Simulation summary

La5Ni5Cu2 [C2/m], Sr substituting for La (11-fold site), 1 in 15 by r2SCAN+SOC → density of states within about 0.4 eV of the Fermi level 0.658 states/eV per atom
trigonal Co3Ru6Mo [P3m1] by WC → density of states within about 0.4 eV of the Fermi level 1.037 states/eV per atom, spin polarisation near the Fermi level -7.93 %, largest spin moment on one atom 1.409 μB
tetragonal NiLaSiN [P4/nmm] by DFT (PBEsol) → density of states within about 0.4 eV of the Fermi level 0.453 states/eV per atom
W5Si3 [C2/c], Re substituting for W (6-fold site), 1 in 20 by mBEEF → density of states within about 0.4 eV of the Fermi level 0.604 states/eV per atom
rhombohedral BiAu3Mg4 [R-3m], Pt_Au (8-fold site), 16.7% Pt doping by HISS → density of states within about 0.4 eV of the Fermi level 0.246 states/eV per atom
tetragonal titanium trialuminide (TiAl3) [I4/mmm] by HSE06 hybrid DFT → density of states within about 0.4 eV of the Fermi level 0.275 states/eV per atom
Ni3CuAl2 [P4/mmm] by DFT-LDA (remark: doubtful: the average over energy may be far from the value at the Fermi level itself, and can even change the other way) → density of states within about 0.4 eV of the Fermi level 0.468 states/eV per atom
orthorhombic AuRu2La5 [Fmmm] by r2SCAN meta-GGA → density of states within about 0.4 eV of the Fermi level 0.886 states/eV per atom
orthorhombic AlPt4La2Si3 [C222], neutral Al_i, 30 atoms per supercell by HSE06 hybrid DFT → density of states within about 0.4 eV of the Fermi level 0.341 states/eV per atom
monoclinic La4GeSb [P2_1/m] by HSEsol → density of states within about 0.4 eV of the Fermi level 0.879 states/eV per atom
Bi2Te3-type indium(III) telluride [R-3m], Na_In, sublattice concentration 1/14 by DFT-LDA (remark: doubtful: the cells may differ in a second way, such as a distortion that only some of them made, so their differences needn't come from the stated change) → density of states within about 0.4 eV of the Fermi level 0.415 states/eV per atom
orthorhombic Cu3NiO6 [Cmmm], Cd_Cu (site 1 of 2), sublattice concentration 1/9 by r2SCAN+rVV10 → density of states within about 0.4 eV of the Fermi level 0.344 states/eV per atom, spin polarisation near the Fermi level -14.96 %, net spin moment of the cell 10.08 μB, largest spin moment on one atom 0.967 μB
tetragonal InMgCa [I4/mmm] by DFT-LDA → density of states within about 0.4 eV of the Fermi level 0.653 states/eV per atom
orthorhombic Cu2Sr3Ge3 [Cmcm] by HSE06 hybrid DFT → density of states within about 0.4 eV of the Fermi level 0.397 states/eV per atom
orthorhombic ZnLa3O6 [Cmc2_1], neutral Zn_La (site 1 of 2), 40 atoms per supercell by DFT (PBEsol) → density of states within about 0.4 eV of the Fermi level 0.956 states/eV per atom
tetragonal Fe2MnTi3 [P4/mmm], Cu_Mn, sublattice concentration 1/4 by DFT (PBEsol) → density of states within about 0.4 eV of the Fermi level 0.594 states/eV per atom, net spin moment of the cell 0.000 μB, largest spin moment on one atom 0.000 μB